First-principles data

According to r2SCAN, monoclinic Na3Pb2US6 (C2/m) has a 3p orbital population per S atom (occupied states) of 4.7 and a sulfur 3p band centre (filled states only, valence band top at zero) of -1.87 eV. According to r2SCAN, BaAu<sub>2</sub>Zn (Pnma) has a shortest Au–Zn bond length of 2.68 Å and a shortest Ba–Au bond length of 3.28 Å. At the r²SCAN+rVV10 level, KCe<sub>2</sub>Se<sub>4</sub> (Imma) shows a plasma frequency of 0.10 eV, a root-mean-square Fermi velocity of 0.08 ×10⁵ m/s, an interconnect figure of merit ρλ of 402 ×10⁻¹⁶ Ω m², a smallest principal plasma frequency of 0.07 eV, a maximum plasma frequency of 0.14 eV and a resistivity × MFP along the best axis of 232 ×10⁻¹⁶ Ω m². According to r2SCAN, Zr2Ni2SnSb (I-42d) has a Zr 4d PDOS at E<sub>F</sub> (states/eV/Zr atom) of 0.63, a Ni 3d PDOS at E<sub>F</sub> (states/eV/Ni atom) of 0.35, a Sn 5s PDOS at E<sub>F</sub> (states/eV/Sn atom) of 0.006, a Sn 5p PDOS at E<sub>F</sub> (states/eV/Sn atom) of 0.17, a Sb 5s PDOS at E<sub>F</sub> (states/eV/Sb atom) of 0.009 and a Sb 5p PDOS at E<sub>F</sub> (states/eV/Sb atom) of 0.15. According to r²SCAN+rVV10, La<sub>2</sub>HCl<sub>3</sub> (C2/m) has an effective mass of electrons along the crystallographic b axis of 1.1 mₑ, an electron mass 13° off the ab-plane normal of 2.0 mₑ and an effective mass of electrons at an angle of 13° to the crystallographic a axis of 13 mₑ. According to r2SCAN, Sc<sub>2</sub>Ti<sub>3</sub>Si<sub>4</sub> (P2<sub>1</sub>/c) has a calculated energy band gap of 0.00 eV. According to r2SCAN, PbGe<sub>4</sub>Se<sub>5</sub> (C2/m) has an E<sub>form</sub> of -0.22 eV per atom. According to r2SCAN, Zr<sub>4</sub>ZnGaN<sub>2</sub> (P-6m2) has a 4p orbital population per Ga atom (occupied states) of 2.2, a band center ε_4p − E<sub>F</sub> of occupied Ga states of -2.31 eV, a 2p orbital population per N atom (occupied states) of 4.0 and a band center ε_2p − E<sub>F</sub> of occupied N states of -5.26 eV. At the r2SCAN level, Y<sub>3</sub>Ir<sub>2</sub>Ge<sub>4</sub> (C2/m) shows an avg. Bader charge (Y) of 1.74 e, an avg. Bader charge (Ir) of -1.57 e and an avg. Bader charge (Ge) of -0.52 e. According to r²SCAN+rVV10 shifted to the HSE06 gap, C<sub>4</sub>H<sub>7</sub>AsO<sub>2</sub>S<sub>2</sub> (Fdd2) has an energy at which direct absorption first reaches 1 per micrometre of 4.39 eV, a calculated blueshift of the absorption onset from the bandgap of 0.02 eV, an energy at which direct absorption first reaches 10 per micrometre of 4.45 eV, an optical absorption coefficient for vertical transitions at a wavelength of 589 nm of 0.00 per μm and a photovoltaic efficiency limit of a 0.5 μm film from direct optical transitions of 0.0 %. According to r²SCAN+U, FeCrTeO<sub>6</sub> (P4<sub>2</sub>nm) has a m<sub>e</sub>* of 2.70 mₑ. According to r²SCAN+rVV10, CdIrCl6 (C2) has a d ln μ/d ln V of the magnetic moment μ of 0.06 and a B of 19.1 GPa.